DFT results

formula  space group  system  method  remark  surface energy [J/m2]
CaIr2Be2  I4/mmm  (001)-oriented surface  DFT-r2SCAN  -  1.57
Ac3BiS3  R3c  (11-20)-oriented surface  r2SCAN+rVV10  -  0.95
Sr3B2N4  Pm-3m  (110) surface  r2SCAN+rVV10  may be polar  1.38
Ca5Pt3  P6_3/mcm  (11-22)-oriented surface  DFT-r2SCAN  -  0.67
ZrGe7O16  C2  (11-2) surface  DFT-r2SCAN  -  0.97
LiV2Mo2O8(AsO4)  P2_1/c  (101)-oriented surface  r2SCAN+rVV10  -  0.60
yttrium platinum antimonide (YPtSb)  F-43m  (210)-oriented surface  r2SCAN+rVV10  -  1.52
Zr2TiSi  P4_2/n  (120)-oriented surface  DFT-r2SCAN  -  1.82
Ca3MgO  Pm-3m  (310)-oriented surface  DFT-r2SCAN  -  0.72
Mg7PtMo16O56  P1  (001)-oriented surface  DFT-r2SCAN  -  0.16
ZrCoSi  Pnma  (112)-oriented surface  DFT-r2SCAN  -  2.20
Ni9Cu3Ge4P2  P-62m  (11-22)-oriented surface, spin-restricted  DFT-r2SCAN  -  1.05
Ba3SbBO3  P6_3/mmc  (10-12)-oriented surface  DFT-r2SCAN  -  0.68
TiTaMo  P3m1  (0001)-oriented surface  DFT-r2SCAN  -  2.61
Sr2Ga2O5  P2_1/c  (11-1)-oriented surface  DFT-r2SCAN  -  0.89
IrPt3Si2  P-4m2  (201) surface  DFT-r2SCAN  -  2.00
Ba2Pd3PtTl2In2  C2  (11-3)-oriented surface  DFT-r2SCAN  -  0.74
Pt2PbSb  Pmmn  (101)-oriented surface  DFT-PBEsol  -  0.77
lithium indium diselenide (LiInSe2)  Pna2_1  (011)-oriented surface  r2SCAN+rVV10  -  0.57
Hf6AgHg  Pm-3  (312) surface  r2SCAN+rVV10  -  2.26
YWSbO6  P2/c  (013)-oriented surface  DFT-r2SCAN  perhaps lowered by a distortion  0.73
Mg3Rh2Pd2Pb  P4/mmm  (001)-oriented surface  DFT-r2SCAN  -  0.95
Tl9GaTi3O12  Pm  (001)-oriented surface  DFT-r2SCAN  -  0.21
Li24MgZn7P4  P3m1  (0001)-oriented surface  DFT-r2SCAN  -  0.55